| Crystal | Symmetry | Case | Theory | ΔEf [eV] |
|---|---|---|---|---|
| SrZnGa | Imm2, no. 44 | neutral Ar at an interstitial site (Ar_i), 24-atom cell, μi = μi(pure element) | MACE-MPA-0 (machine-learned potential) | 0.17 |